First-principles data

| formula | case | method | Born effective charge Z* of Hf (average) [e] | Born effective charge Z* of Zr (average) [e] | Born effective charge Z* of O (average) [e] | Born effective charge Z* of C (average) [e] |
|---|---|---|---|---|---|---|
| polar orthorhombic Hf₀.₅Zr₀.₅O₂ (No. 29) with 1.56% of the anions replaced by C and 1.56% of the O sites vacant to balance charge | zero stress, one Hf₁₆Zr₁₆CO₆₂ special quasirandom structure (SQS) | r²SCAN+rVV10 | 5.25 | 5.28 | -2.66 | -3.48 |